{"compound": "LiMgTaO4", "space_group": "Cmcm", "method": "HSE06", "total magnetic moment per atom [Bohr magnetons per atom]": 0.00}
{"compound": "Ag3Au2InSe4", "space_group": "P21", "method": "r2SCAN+rVV10", "total magnetic moment per atom [Bohr magnetons per atom]": 0.00}